DFT results

According to HSEsol, Hf2V3Co [R-3m] (+2% uniaxial strain along [11-20]) has a N(E) within ~0.2 eV of E_F of 0.312 states/eV per atom, an E(ε) − E(0) of 3.094 meV atom⁻¹ and an applied uniaxial stress (σ > 0 for tension) of 3.523 GPa.

At the r²SCAN level, anti-Ruddlesden-Popper Ca₄P₂O shows a G_H of 48.31 GPa, a VRH Young's modulus of 116.7 GPa, a C11 of 150.1 GPa, a C12 of 20.98 GPa and a C13 of 31.83 GPa.

According to SCAN, MgSc₃N [Pm-3m] has a computed VBM–CBM gap of 0.00 eV.

At the r²SCAN level, V₄N₂AsSb [P-6m2] shows a ρ_calc of 7.144 g/cm³, an average nearest-neighbor distance ⟨d_NN⟩ of 2.196 Å, an a-axis lattice constant of 3.132 Å, a length of lattice vector c of 11.72 Å and a mean distance between the vanadium site and the 3 closest atoms of 2.045 Å.

At the HSE level, K5H4Cl [Immm] (on the lattice of Rb5H4Cl) (remark: without LO-TO splitting) shows a maximum zone-center phonon frequency (no LO-TO splitting) of 631 cm-1.

According to r²SCAN+D3(BJ), In₃GaSe₃S [Cm] (+1.5% uniaxial strain along [001], other dimensions held) has an average nearest-neighbor distance ⟨d_NN⟩ of 2.537 Å, a shortest bond length from Se to its first coordination sphere of 2.467 Å and a d_max from Se to its first coordination shell of 2.669 Å.

At the B3PW91 level, AlSb shows a computed VBM–CBM gap of 2.20 eV. Measurements on AlSb (F-43m) find a band gap of 1.62 eV (cubic, 298 K).

At the GGA-PBEsol level, VNi₅ [F-43m] shows a ν_VRH of 0.287, a longitudinal wave velocity of the polycrystalline aggregate of 6.657 km s⁻¹, a polycrystalline transverse sound velocity of 3.641 km s⁻¹ and a Debye temperature from elastic constants of 543.9 K.